According to HSE06 hybrid DFT, a Ga-on-Al substitution (site 3 of 3) in InAl₃PAs₃ (Pmm2) (substituted fraction x = 1/12) has a calculated widest gap near the Fermi level of 1.923 eV and a calculated gap between filled and empty levels of 1.923 eV.

At the PBEsol+DMFT level, CrNbCN (P4/mmm) shows a largest lasting moment of a d shell in the paramagnet of 2.613 μB and a largest instantaneous moment of a d shell of 2.994 μB.

According to r2SCAN meta-GGA, Mg4La2PtPd (Amm2) has a lattice constant a of 8.324 Å, a lattice constant b of 4.337 Å, a lattice constant c of 10.47 Å, a density of 5.946 g/cm³, a mean distance to the nearest neighbour of 2.842 Å and a shortest distance between two atoms of 2.795 Å.

At the r²SCAN+D4 level, a neutral Te vacancy in KBiSTe (R3m) (28-atom cell, from the pure elements) shows a formation energy of 1.97 eV.

At the HSE06 hybrid DFT level, the (100) facet of In₄GaP₄Sb (Imm2) (film 4.2 angstroms in thickness) shows a calculated smallest direct gap of 1.167 eV.

At the HSEsol level, the (10-10) surface of Fe6SiGe2 (P-62m) (5.6 Å film) shows a density of states within about 0.2 eV of the Fermi level of 0.291 states/eV per atom, a spin polarisation near the Fermi level of 1.98 % and a largest spin moment on one atom of 3.065 μB.

At the HSE06 hybrid DFT level, a neutral Hg interstitial in Ag2HgSe2 (C2/m) (35-atom cell, from the pure elements) (remark: doubtful: it includes the strain energy of another functional's geometry) shows a formation energy of 1.28 eV.

At the DFT-LDA level, the (0001) facet of Co₂Ga₂Sn (P3̄m1) (film 9.7 angstroms in thickness) (remark: doubtful: it includes the strain energy of another functional's geometry) shows a surface energy of 1.68 J/m².

According to TASK, helvine (Be₃Mn₄Si₃O₁₂S) (remark: not the ground state) has a net magnetic moment of 0.87 μB per atom.

According to HSE06+D3, a sheet of InSb₃S₆ (Cmc2₁) (2 monolayers) has a cleavage energy of 0.28 J/m².

According to HSE06 hybrid DFT, the (110) facet of α-thorium tetrachloride (film 9.1 angstroms in thickness) has a mean distance to the nearest neighbour of 2.709 Å, a distance between the film's outermost nuclei of 10.96 Å and a shortest distance between two atoms of 2.537 Å.

According to HSE06 hybrid DFT, the (100) facet of SrIr₂Si₂ (I4/mmm) (film 16.4 angstroms in thickness) has a work function of 4.15 eV.

At the r2SCAN meta-GGA level, Co6ZnCd2Si3 (Cmmm) shows a volume of 11.9 Å³ per atom.

At the r2SCAN meta-GGA level, a neutral C vacancy (next to 2 Hf, 3 Nb and 1 W) in HfNb4WC4 (P-1) (30-atom cell) shows a density of states within about 0.4 eV of the Fermi level of 0.403 states/eV per atom.

At the HSE06 hybrid DFT level, the (110) surface of La2YCu3O6 (C2/m) (3.6 Å film) shows a calculated smallest direct gap of 3.286 eV.

According to r²SCAN+rVV10, MnSe₂O₅ (C2/c) has a calculated widest gap near the Fermi level of 1.863 eV and a calculated gap between filled and empty levels of 1.863 eV.